Q: What does HSE06@PBE give for NaReO$_4$ (sodium rhenate(VII)) (I4$_1$/a) ((001) plane strained biaxially by +3.6%)?
A: The theoretical direct gap E$_g$,dir is 5.321 eV.